With r²SCAN, we obtain for a Zn atom (bonded to 3 O; to 4 O without the defect; 2.72 Å from the defect) at interstitial H (charge -1; as H on metal; nearest metals Zn at 1.8 Å, In at 1.9 Å, Zn at 2.7 Å, Ga at 2.7 Å and In at 2.8 Å) in low-density non-crystalline InGaZnO4 (mass density 5.24 g/cm³) (remark: not checked against measurements; a learned potential made the glass; usually not the lowest form at this charge; includes a lasting rearrangement of the glass; without the cell's charged background, about 0.2 eV higher per unit of positive charge; with the core hole its sign may differ) a Zn 1s binding energy shift without final-state effects, relative to the Zn average in the defect-free film of 0.45 eV and a defect-induced initial-state shift in the Zn 1s binding energy of the same atom of 0.54 eV.